Simulation summary

(10$\bar{1}$1)-oriented Rb$_{2}$Sb$_{2}$Al$_{2}$O$_{7}$ surface (No. 164), slab thickness = 12.7 Å by HSEsol -> computed band gap 3.15 eV
rubidium palladium oxide (Rb$_{2}$PdO$_{2}$) (No. 36), (010) surface, slab thickness = 5.6 Å by HSE -> computed band gap 1.29 eV
MgSc6Ir5 (Immm), (001) surface, 20.6 Å film by GGA-PBEsol -> computed band gap 0.00 eV
SrPo (Fm-3m) by HSE -> computed band gap 2.25 eV